DFT results

Br₂Cl₄KMgSb (C2, #5) by hybrid DFT (HSE06) (remark: doubtful) → hole eff. mass (directional harmonic avg.) 3.419 m_0
TaRu (P4/mmm), +1% biaxial strain in the (100) plane by DFT (r2SCAN) → spectral reflectance at 589 nm 49.91 %, refractive index at 589 nm 3.996, extinction coefficient at 589 nm 2.637, refractive index at 193 nm 1.411
CdO (Fm3̄m, #225) by DFT (r2SCAN) → unit-cell parameter a 4.724 angstrom, D_calc 8.088 g/cm^3, mean nearest-neighbour distance 2.362 angstrom, shortest center-to-vertex distance in the Cd coordination polyhedron 2.362 angstrom, longest Cd–X distance (X = first-shell neighbor) 2.362 angstrom [measured: a = 4.695 Å (cubic), density = 8150 kg/m³ (cubic, 298 K)]
GaSbSc₂ (Cmcm, #63), -1.2% uniaxial strain parallel to [001] by hybrid DFT (HSE06) → average DOS within approximately ±0.2 eV of the Fermi level 0.327 states/eV per atom
BaFe₂O₆Sr (P4/mmm, #123) by DFT (r2SCAN) → net magnetic moment μ 0.78 μB per atom
Co₃Si (P6₃/mmc, #194), +3% uniaxial strain parallel to [0001] by DFT (r2SCAN) → computed band-gap energy 0.00 eV [measured: unstrained Co3Si (phase not stated): band gap = 0 eV (metallic, no gap)]
CGaMo₂ MAX phase by DFT (r2SCAN) → ΔE_f -0.15 eV/atom
La2SbSe (Fd-3m) by DFT (r2SCAN) → D_calc 6.249 g/cm^3, mean nearest-neighbour distance 3.146 angstrom, unit-cell parameter a 12.67 angstrom
Si₇Sn₉ (P3m1, #156), (0001) biaxial strain, ε = -1.5% by hybrid DFT (HSE06) → computed band-gap energy 0.00 eV
Na₂NbO₄Tl (I4̄2m, #121), (110) biaxial strain, ε = -1% by DFT (PBEsol) → computed minimum direct band gap 3.524 eV
Ga₃TiZr₂ (P4/mmm, #123) by WC → average DOS within approximately ±0.2 eV of the Fermi level 0.944 states/eV per atom
BGa₂InN₄ (R3m, #160) by PET-OMat-S (machine-learned potential) → ΔE_f -0.17 eV/atom